Simulation summary

crystal & space group & system & theory & remark & result \\
\hline
O interstitial defect in amorphous InGaZnO$_4$ & - & at a site where it rests at charge 0 as a peroxide ion, with O bonded to Ga at 1.86 Å, and O bonded to Zn at 2.01 Å, In at 2.15 Å & HSE06 (relaxed in HSE06) & a learned potential made the glass; not checked against measurements, and a related check on crystals missed; one site in one model; includes a lasting rearrangement of the glass & trap level E$_t$ − E$_v$ (2−/0) 1.47 eV \\
clean, distorted cubic TaN(100) surface & - & surface Ta atom (bonded to 5 N, and to Cl of the adsorbate; 0.7 Å below the adsorbate-free surface's top heavy atom; one of 2 alike) beside intact adsorbed MoCl5, coverage = 0.65/nm2 & RPBE ΔSCF on r2SCAN+rVV10 geometries & its lab check passed, but had no case like this; the thin slab distorts; the surface is metastable, as it has a lower form; may be in another magnetic state; the slab is probably too thin, so it may be 0.4 eV off & Ta 4f7/2 chemical shift referenced to the substrate's own Ta 4f7/2 line -0.01 eV \\
isolated Au adatom on Ag(111) under 3% biaxial compressive strain & - & - & r2SCAN+rVV10 & - & distance to the closest Ag atom at the transition state for the easiest surface hop 2.65 Å; perpendicular height at the transition state for the most favourable hop, referenced to the clean surface's highest atom 2.09 Å; Bader partial charge at the lowest-barrier hop's transition state -0.30 e; magnitude of the Hirshfeld atomic spin population N↑ − N↓ of the adatom at the easiest hop's saddle point 0.00 μ_B \\
reaction CF$_3$C(O)$_2$CHC(CF$_3$)O* → hfac* + O* on Rh(100) & - & hfac: hexafluoroacetylacetonate & rev-vdW-DF2 & the barrier may be too low, as DFT didn't follow the whole path & C-O bond length in the transition state (breaking bond) 2.13 Å; transition-state imaginary-mode wavenumber with immobile slab atoms, sign dropped 127 1/cm; net QTAIM charge on the adsorbate in the transition state -1.54 e; ZPE correction to the forward barrier -0.05 eV \\
amorphous In-Ga-Zn oxide (In:Ga:Zn = 2:3:1) & - & O atom (of a hydroxyl; neighbours Ga at 1.91 Å (which has 5 O), In at 2.16 Å (6 O); H at 0.979 Å; 0.98 Å from the defect) at interstitial H (charge +1; as a hydroxyl; nearest metals Ga at 2.4 Å, Ga at 2.7 Å, In at 2.7 Å, Zn at 2.8 Å and Ga at 2.9 Å), 1 eV broadening, energy scale calibrated to ZnO's measured peak & r2SCAN with half a core hole & such values missed their lab check; a learned potential made the glass & photon energy at which the O K-edge absorption cross section first reaches 0.25 Mb 533.86 eV; O K-edge absorption centroid position in the 528–548 eV window 540.29 eV; 1st peak energy in O K-XANES (of 3 peaks) 535.4 eV; position of the 2nd of 3 oxygen K-edge absorption peaks 539.3 eV; energy of the 3rd of 3 absorption maxima at the oxygen K edge 544.5 eV \\
HfZrO$_4$ & Pc & $\mathrm{Ga_{Hf}}$–$\mathrm{N_{O}}$ pair, polar orthorhombic phase, Hf and Zr in alternate (001) planes, charge +3, spin 1/2, on the O site with 1 Hf and 2 Zr at a mean 2.11 Å, about C1 symmetry, nucleus: O with 2 Zr at 2.05 to 2.17 Å and 1 Hf at 2.12 Å, 3.92 Å from the atom with the most spin & HSE06 hybrid DFT & - & ¹⁷O A-tensor eigenvalue of smallest magnitude -0.75 MHz; ¹⁷O A-tensor eigenvalue of intermediate magnitude -0.77 MHz; ¹⁷O HFC principal value A$_{ii}$ (greatest in magnitude) -3.70 MHz; core spin-polarisation contribution to A$_{iso}$(¹⁷O) 0.62 MHz \\
InAlP$_2$ & P$\bar{4}$m2 & $\mathrm{Cd_{In}}$ & HSE06 hybrid DFT & - & d$_{NN}$(Cd–P) at q = 0 2.52 Å; magnitude of the Cd displacement from its lattice site for defect charge 0 0.06 Å; d$_{NN}$(Cd–P) at q = -1 2.54 Å; magnitude of the Cd displacement from its lattice site for defect charge -1 0.01 Å \\
GaN & - & $\mathrm{F_{N}}$–$\mathrm{Fe_{Ga}}$ pair, charge +1, Cs symmetry, atom: the defect's F, with 3 Ga as neighbours & r2SCAN meta-GGA & - & maximum eigenvalue of the atom's 3×3 on-site Hessian block (all other atoms frozen) 6.11 eV/Å²; on-site IFC (intermediate axis, other atoms fixed) 5.27 eV/Å²; on-site IFC (softest axis, other atoms fixed) 3.64 eV/Å² \\
β-Ga2O3 & C2/m & Hf on Ga's site next to Li on Ga's site, charge 0, spin 1/2, on the Ga site with 6 O at a mean 2.00 Å and the Ga site with 6 O at a mean 2.00 Å, about C1 symmetry, nucleus: O with 3 Ga at 1.84 to 1.96 Å, 2.99 Å from the atom with the most spin & HSE06 hybrid DFT & - & ¹⁷O A-tensor eigenvalue of smallest magnitude -0.94 MHz; ¹⁷O A-tensor eigenvalue of intermediate magnitude -1.07 MHz; ¹⁷O HFC principal value A$_{ii}$ (greatest in magnitude) -15.4 MHz; core spin-polarisation contribution to A$_{iso}$(¹⁷O) 3.79 MHz \\
the reaction Ir(C2H4)2(acac)* → Ir(C2H4)(acac)* + C2H4* on Ir(111) precovered with 5.6 NH per nm² & - & 1.61 nm² cell, acac: acetylacetonate & RPBE//rev-vdW-DF2 & the layer has a lower arrangement that the search missed; the layer rearranges into a higher form than its reference, and a lower one may exist; the search may have missed a lower arrangement of the layer; the reactant is unbound in this method, so this means little & E$_a$ from the adsorbed reactant 0.79 eV \\
Zr diffusion along the symmetrical [1$\bar{1}$0] tilt boundary (Σ = 3, (112) boundary plane) in face-centred cubic Cu & - & - & DFT (PBEsol) & the same calculation in r2SCAN missed its lab check & energy of substitutional Zr relative to the lowest-energy Zr configuration there 0.00 eV; energy of the Zr_Cu–v_Cu pair above the most favourable Zr configuration there 0.37 eV; ΔE$_{int}$ for Zr (interstitial or interstitialcy, relative to the most stable Zr state there) 1.05 eV \\
substitutional In at the Si site 3.3 Å below the Ni/Si-terminated NiSi(010) surface & - & indexed with b < a < c & rev-vdW-DF2 & this method missed its lab check on pure metals & energy change on replacing one silicon atom with indium drawn from gaseous InH$_3$ less 3/2 H$_2$, the removed atom going to solid silicon -0.84 eV; segregation energy ΔE$_{seg}$ referenced to a like site 5.0 Å beneath the surface (negative values favour this site) -0.14 eV \\
amorphous In-Ga-Zn oxide (In:Ga:Zn = 1:1:4) & - & Zn atom (bonded to 4 O; 3.56 Å from the defect) at an O vacancy with one H 2.9 Å away (charge -1; as H on metal; the missing O was bonded to 4 Zn; the metals nearest to the vacant site are Zn at 1.1 Å, Zn at 1.6 Å, Zn at 2.2 Å, Zn at 3.2 Å and Zn at 3.3 Å) & r2SCAN meta-GGA & such values missed their lab check; a learned potential made the glass; metals trap two of the electrons, and in HSE06 such forms are almost never as stable as charge +1; includes a lasting rearrangement of the glass; the sign means little, as η is near 1 & QCC C_Q for Zn-67 -13.2 MHz; quadrupole asymmetry parameter η 0.97 \\
initially bare β-Si3N4(10-10), after adsorbing 6.8 HBr per nm² & - & 1.32 nm² cell & r2SCAN+rVV10 & a rebuilt layer, which a real surface needn't reach; from a provisional projection & mean ICOHP of the intact N–Si back bonds before modification, for surface N bonded to 1 H of the added atoms -9.57 eV; average N-Si back-bond ICOHP after surface modification (unbroken bonds, surface N with 1 added H) -8.50 eV \\
non-crystalline Al$_2$O$_3$ carrying 7.2 OH per nm² of surface & - & surface Al atom (bonded to 4 O, and to N of the adsorbate; 1.7 Å below the adsorbate-free surface's top heavy atom) beside intact adsorbed SiH2(NEt2)2, coverage = 0.45/nm2 & r2SCAN ΔSCF on r2SCAN+rVV10 geometries & its lab check passed, but had no case like this; one small patch, and a learned potential made the glass; the surface is metastable, as it has a lower form & Al 2p3/2 chemical shift referenced to the substrate's own Al 2p3/2 line 0.58 eV; Al 2p3/2 CLS in the initial-state approximation, relative to the substrate peak 0.61 eV; final-state term of ΔE$_B$(Al 2p3/2) relative to the substrate peak -0.03 eV \\
cassiterite (SnO$_2$) & - & $\mathrm{Y_{Sn}}$, charge +1, spin 1, about C2v symmetry, nucleus: O with 2 Sn at 2.16 Å and 1 Y at 2.40 Å, with the most spin, mean of 2 alike & HSE06 hybrid DFT & - & isotropic part of the ¹⁷O hyperfine tensor -25.3 MHz; ¹⁷O dipolar hyperfine coupling T (A∥ = a$_{iso}$ + 2T) -65.3 MHz; ¹⁷O nuclear quadrupole coupling e²Qq/h -14.0 MHz; η 0.42; Voronoi atomic spin population ρ 0.894 electrons; N$_s$↑ − N$_s$↓ in the atom's PAW sphere 0.013 electrons \\
amorphous phase of ZrO$_2$ & - & reaction Zr-O + H2S → Zr-SH + H-O of one molecule with one Zr-O bond, for one 1.96 Å Zr–O bond selected for low product energy, attacked Zr coordinated by 6 O, leaving O by 2 Zr, Zr–O–Zr angle 146° & PBE0-D3(BJ) on r2SCAN+rVV10 geometries & a learned potential made the glass & computed E$_g$ (Γ point, unreacted cell without the molecule) 6.01 eV; computed HOMO–LUMO gap of the reactant-complex cell at Γ 5.44 eV; computed Γ-point band gap of the cell at the transition state 5.39 eV; computed Γ-point electronic gap of the cell in the reaction's final state 5.11 eV \\
3C-SiC & F-43m & Cr on Si's site, 3C polytype, charge +1, spin 1/2, about D2d symmetry, nucleus: Si with 4 C at 1.88 to 1.90 Å, 3.1 Å from the atom with the most spin, mean of 8 alike & HSE06 hybrid DFT & the isotropic part lacks core polarization & A$_{iso}$(²⁹Si) -23.6 MHz; ²⁹Si anisotropic hyperfine parameter b (with A∥ = a + 2b) -1.73 MHz \\
reaction Hf(cyclo[CCHCHCHCH])CpCl2* → HfCpCl2* + cyclo[CCHCHCHCH]* on Hf/N-terminated HfN(100) & - & - & RPBE//rev-vdW-DF2 & this method puts whole depositions too far uphill & reaction energy with each species adsorbed separately 0.28 eV \\
the aqueous equilibrium [Hg(C2O4)(H2O)3] ⇌ [Hg(C2O4)(OH)(H2O)]⁻ + H2O + H⁺ & - & ligand, in any protonation state: oxalate & PBE0-D3(BJ)/SMD//B3LYP-D4 with 12 explicit outer waters & the same calculation in ωB97M-V/SMD missed its lab check; the method's mean absolute error on like measurements is 2.2 log units & ionisation constant pKa at 25 °C 4.1 \\
reaction Zr(CH3O)(MeCp)2* → Zr(CH3O)(MeCp)* + (MeCp)* on Si-terminated ZrSi2(021) (axes c < a < b) & - & - & rev-vdW-DF2 & this method puts whole depositions too far uphill & reaction energy with each species adsorbed separately -0.62 eV \\
Ti$_2$CN & I4$_1$/amd & $\mathrm{Pd_{i}}$, alloy with ordered site occupancies & PBEsol on r2SCAN geometries & not checked against measurements; it pushes an atom of N off its site & dissolution energy of Pd, referenced to bulk Pd 7.66 eV \\
amorphous HfO2 on monolayer MoS2 & - & S atom (bonded to 3 Mo at 2.39 to 2.40 Å; 2.9 Å from the defect's centre; 1.5 Å into the monolayer MoS2 from the interface) at an O vacancy (charge +2; 1.1 Å into the amorphous HfO2 from the interface) in a stack & HSE06 ΔSCF on HSE06+D3(BJ) geometries & atoms' shifts narrowly missed their lab check; one small model of the interface; the defect has rebonded away from its first site & E$_B$(S 2p, with defect) − E$_B$(S 2p, same atom without defect) 0.30 eV \\
NiCl$_2$* + H* → NiCl* + HCl* step on Si-terminated NiSi$_2$(111) bearing a H precoverage of 7.8 atoms per nm² & - & lateral cell area: 1.15 nm² & optB88-vdW//rev-vdW-DF2 & the same calculation in rev-vdW-DF2 missed its lab check on clean surfaces' barriers; an adsorbed state may be short-lived; the layer rearranges into a higher form than its reference, and a lower one may exist & reverse reaction barrier with respect to separately adsorbed products 0.96 eV \\